Formula, System, Theory, Remark, Soft-mode frequency along a [cm-1], Soft-mode frequency along b [cm-1], Soft-mode frequency along c [cm-1], Soft-mode share of the ionic permittivity along a, Soft-mode share of the ionic permittivity along b, Soft-mode share of the ionic permittivity along c
perovskite-phase BaTiO3 with Sn occupying 3 of the Ti sites in 8 formula units, "single SQS, zero stress, space group Cm, pseudocubic a ≤ b ≤ c", PBEsol, "the same calculation in r2SCAN+rVV10 missed its lab check; the cell is polar, so this may be a frozen ferroelectric's response", 141, 245, 245, 0.14, 0.23, 0.23
perovskite-phase SrTiO3 with Ba occupying 1 of the Sr sites in 4 formula units, "(110) film clamped to the lattice of SrRuO3, space group Pmm2, pseudocubic axes a ≤ b", LDA, "the same calculation in r2SCAN+rVV10 missed its lab check; functionals give different space groups; for one orientation of the dopants; the cell is polar, so this may be a frozen ferroelectric's response; r2SCAN+rVV10 missed a lab check of how strain shifts anatase's soft mode; omits the quantum motion that keeps real SrTiO3 non-polar", 77, 77, 63, 0.51, 0.51, 0.96
rock-salt-structured MgO with Mg-site Be substitution (3 in 16 f.u.), "one SQS supercell relaxed to zero stress, P1 symmetry, pseudocubic a ≤ b ≤ c", PBEsol, the same calculation in r2SCAN+rVV10 missed its lab check, 333, 391, 421, 0.08, 0.11, 0.09
anatase-phase TiO2 with 1 Ca substituted for Ti and 1 O atom removed in a cell of 16 formula units, "relaxed to zero stress, lowest-energy configuration sampled, SG P1, axes as in ideal anatase, a ≤ b", PBEsol, "the same calculation in r2SCAN+rVV10 missed its lab check; functionals give different space groups; the cell is polar, so this may be a frozen ferroelectric's response", 123, 247, 314, 0.25, 0.24, 0.21
perovskite KNbO3, "stress-free, space group R3m, pseudocubic axes a ≤ b ≤ c", r²SCAN+rVV10, "this method missed its lab check; the cell is polar, so this may be a frozen ferroelectric's response; one mode may be slightly unstable", 210, 210, 210, 0.73, 0.17, 0.17
perovskite SrTiO3, "(110) film clamped to the lattice of SrNbO3, space group Cc, pseudocubic axes a ≤ b", LDA, "the same calculation in r2SCAN+rVV10 missed its lab check; the cell is polar, so this may be a frozen ferroelectric's response; its symmetry isn't settled; r2SCAN+rVV10 missed a lab check of how strain shifts anatase's soft mode; omits the quantum motion that keeps real SrTiO3 non-polar", 95, 95, 61, 0.35, 0.35, 0.25
rutile cell of 8 TiO2 formula units with 1 Ti replaced with B and 1 H inserted interstitially, "stress-free P1 cell, most stable atomic arrangement found, axes from the ideal rutile unit cell (a ≤ b)", r²SCAN+rVV10, "this method missed its lab check; the cell is polar, so this may be a frozen ferroelectric's response; undoped rutile TiO2 comes out much too soft", 88, 88, 150, 0.24, 0.13, 0.26
"La-substituted SrTiO3 perovskite (2 La replacing Sr, 1 Sr vacancy, 8-f.u. cell)", "lowest-energy config. found, stress = 0, SG P-4m2, pseudocubic a ≤ b ≤ c", PBEsol, the same calculation in r2SCAN+rVV10 missed its lab check; omits the quantum motion that keeps real SrTiO3 non-polar, 32, 32, 39, 0.47, 0.47, 0.70
"(Sb, N) co-doped anatase TiO2 (2 Sb_Ti + 2 N_O in 8 f.u.)", "Pmm2 symmetry, lowest in energy of the configurations tested, relaxed at zero stress, axes as in ideal anatase (a ≤ b)", r²SCAN+rVV10, "this method missed its lab check; functionals disagree on whether it's polar; the cell is polar, so this may be a frozen ferroelectric's response", 135, 39, 358, 0.26, 0.65, 0.29
perovskite-type PbTiO3, "P4mm phase, no external stress, a ≤ b ≤ c in pseudocubic notation", PBEsol, "the same calculation in r2SCAN+rVV10 missed its lab check; functionals give different forms of the perovskite cell; the cell is polar, so this may be a frozen ferroelectric's response", 94, 94, 155, 0.51, 0.51, 0.59
rutile modification of TiO2, "(001)-oriented film under +3% epitaxial strain, I-4 symmetry, axes of the ideal rutile cell, a ≤ b", r²SCAN+rVV10, this method missed its lab check; r2SCAN+rVV10 missed a lab check of how strain shifts anatase's soft mode; undoped rutile TiO2 comes out much too soft, 114, 114, 145, 0.52, 0.52, 0.93
"SrTiO3/SrZrO3 superlattice (perovskite structure, (110) orientation)", "stress-free P21 phase, 1 cation planes alternating with 1, pseudocubic frame with a ≤ b", PBEsol, "the same calculation in r2SCAN+rVV10 missed its lab check; the cell is polar, so this may be a frozen ferroelectric's response; omits the quantum motion that keeps real SrTiO3 non-polar", 92, 92, 129, 0.14, 0.12, 0.11
"SrTiO3 (perovskite, 8 f.u. cell, 1 Na in place of Sr, 1 F in place of O)", "lowest-energy configuration found, zero stress, space group Cm, pseudocubic axes with a ≤ b ≤ c", PBEsol, "the same calculation in r2SCAN+rVV10 missed its lab check; the cell is polar, so this may be a frozen ferroelectric's response; omits the quantum motion that keeps real SrTiO3 non-polar", 47, 47, 84, 0.13, 0.13, 0.19
"(Al, F) co-doped rutile TiO2 with 1 Al replacing Ti and 1 F replacing O in 8 formula units", "lowest-energy arrangement considered, 0% biaxial epitaxial strain, (110) film, space group Cm, No. 8, ideal rutile axes ordered a ≤ b", r²SCAN+rVV10, "this method missed its lab check; the cell is polar, so this may be a frozen ferroelectric's response; r2SCAN+rVV10 missed a lab check of how strain shifts anatase's soft mode; undoped rutile TiO2 comes out much too soft", 99, 99, 119, 0.14, 0.14, 0.64
perovskite SrHfO3, "(111) film at +2% biaxial strain, space group P21/c, pseudocubic axes a ≤ b ≤ c", LDA, the same calculation in r2SCAN+rVV10 missed its lab check; r2SCAN+rVV10 missed a lab check of how strain shifts anatase's soft mode, 181, 181, 118, 0.14, 0.14, 0.24
anatase TiO2 with 1 Mg_Ti + 1 Mg_i per 16 f.u., "Pmm2 symmetry, lowest in energy of the configurations tested, relaxed at zero stress, axes as in ideal anatase (a ≤ b)", r²SCAN+rVV10, "this method missed its lab check; the cell is polar, so this may be a frozen ferroelectric's response", 64, 176, 345, 0.20, 0.13, 0.63